Computed values

DFT-HSE06 run on Hg4ZnSe5 in R3m finished: computed smallest direct gap = 0.10 eV